Calculated properties

- product complex of the gas-phase reaction Al(CH3CH(CH3)O)(CH3)2 + Si(OH)(OSiH3)3 → Al(OSi(OSiH3)3)(CH3)2 + CH3CH(CH3)OH, singlet; second reactant: a molecular model of a lone silanol; surface modeled: silica: PBE0-D3(BJ)//ωB97X-D3(BJ) (remark: not checked against measurements) enthalpy at 298 K with respect to the infinitely separated reactants -150.8 kJ mol⁻¹
- pre-reaction complex of the gas-phase protolysis NbCl5 + HN(CH3)2 → Nb(N(CH3)2)Cl4 + HCl, calculated as a singlet: r2SCAN-D4//ωB97X-D3(BJ) (remark: not checked against measurements) enthalpy at 298 K with respect to the infinitely separated reactants -113.3 kJ mol⁻¹
- intermediate species in the vapor-phase ligand exchange of TaF5 with Al(C2H5)3 producing Ta(C2H5)F4 and Al(C2H5)2F, singlet, with both the reactant and the product bonds: r2SCAN-D4//ωB97X-D3(BJ) (remark: not checked against measurements) enthalpy at 298 K with respect to the infinitely separated reactants -111.6 kJ mol⁻¹
- product complex of the gas-phase reaction Al(CH3CH(CH3)O)(CH3)2 + SiF(OH)(OSiH3)2 → Al(OSiF(OSiH3)2)(CH3)2 + CH3CH(CH3)OH, singlet; second reactant: a molecular model of a silanol beside a fluoride; surface modeled: silica: PW6B95-D3(BJ)//ωB97X-D3(BJ) (remark: not checked against measurements) enthalpy at 298 K with respect to the infinitely separated reactants -146.8 kJ mol⁻¹
- pre-reactive complex for the protonolysis reaction WOF4 + CH3OH → WO(CH3O)F3 + HF in the gas phase, calculated as a singlet: PBE0-D3(BJ)//ωB97X-D3(BJ) (remark: not checked against measurements) enthalpy at 298 K with respect to the infinitely separated reactants -79.9 kJ mol⁻¹
- post-reaction complex of the abstraction MoOCl3 + SiH3 → MoOCl2 + SiH3Cl in the gas phase, triplet state: ωB97M-V//ωB97X-D3(BJ) (remark: not checked against measurements) enthalpy at 298 K with respect to the infinitely separated reactants -179.1 kJ mol⁻¹
- the reactant complex of the gas-phase reaction Hf(CH3O)3Cp + HOSiH2OSiH2OH → Hf(OSiH2OSiH2OH)(CH3O)3 + CpH, singlet; path: direct proton transfer from the second OH; second reactant: a molecular model of a pair of neighbouring silanols; surface modeled: silica: r2SCAN-D4//ωB97X-D3(BJ) (remark: not checked against measurements) enthalpy at 298 K with respect to the infinitely separated reactants -70.0 kJ mol⁻¹
- complex formed between MoO2Br2 and SiF(OH)(OSiH3)2 prior to their gas-phase reaction to MoO(OSiF(OSiH3)2)(OH)Br2, singlet; second reactant: a molecular model of a silanol beside a fluoride; surface modeled: silica: PW6B95-D3(BJ)//ωB97X-D3(BJ) (remark: not checked against measurements) enthalpy at 298 K with respect to the infinitely separated reactants -40.8 kJ mol⁻¹
- pre-reactive complex for the protonolysis reaction SiHCl3 + N2H4 → SiHCl2NHNH2 + HCl in the gas phase, calculated as a singlet: PW6B95-D3(BJ)//ωB97X-D3(BJ) (remark: not checked against measurements) enthalpy at 298 K with respect to the infinitely separated reactants -27.2 kJ mol⁻¹
- reactant complex of the gas-phase reaction Ru(C6H6) + Si(OH)3(Si(OH)3) → Ru(Si(OH)3)2(C6H6), triplet; second reactant: a molecular model of an oxygen vacancy, which is an Si-Si bond; surface modeled: silica: ωB97M-V//ωB97X-D3(BJ) (ωB97X-V for some structures) (remark: not checked against measurements) enthalpy at 298 K with respect to the infinitely separated reactants -77.4 kJ mol⁻¹
- the product complex of the gas-phase reaction MoOF4 + SiH(OSiH3)3 → MoH(O)F3 + SiF(OSiH3)3, singlet; second reactant: a molecular model of a hydride; surface modeled: silica: ωB97M-V//ωB97X-D3(BJ) (remark: not checked against measurements) enthalpy at 298 K with respect to the infinitely separated reactants -88.6 kJ mol⁻¹
- reactant complex of the gas-phase oxidative addition Ir(MeCp) + HCl → IrH(MeCp)Cl, triplet state: PW6B95-D3(BJ)//ωB97X-D3(BJ) (remark: not checked against measurements; strong spin-orbit coupling is left out) enthalpy at 298 K with respect to the infinitely separated reactants -81.2 kJ mol⁻¹
- the reactant complex of the gas-phase ligand exchange MoO2I2 + BH3 → MoH(O)2I + BH2I, singlet: PBE0-D3(BJ)//ωB97X-D3(BJ) (remark: not checked against measurements) enthalpy at 298 K with respect to the infinitely separated reactants -101.8 kJ mol⁻¹
- product complex of the gas-phase ligand exchange Ru(acac)2(CO)2 + SiH2Cl2 → Ru(acac)Cl(CO)2 + SiH2ClOC(CH3)(CHC(CH3)(O)), singlet; acac: acetylacetonate: PW6B95-D3(BJ)//ωB97X-D3(BJ) (remark: not checked against measurements) enthalpy at 298 K with respect to the infinitely separated reactants -41.2 kJ mol⁻¹
- pre-reaction complex of the gas-phase silylation CuI + SiH4 → Cu(SiH3) + HI, calculated as a singlet: r2SCAN-D4//ωB97X-D3(BJ) (remark: not checked against measurements) enthalpy at 298 K with respect to the infinitely separated reactants -103.7 kJ mol⁻¹
- pre-reactive complex for the protonolysis reaction RhCl3 + HCOOH → Rh(HCOO)Cl2 + HCl in the gas phase, calculated as a singlet: r2SCAN-D4//ωB97X-D3(BJ) (remark: not checked against measurements; a ground state's spin is unsure) enthalpy at 298 K with respect to the infinitely separated reactants -110.4 kJ mol⁻¹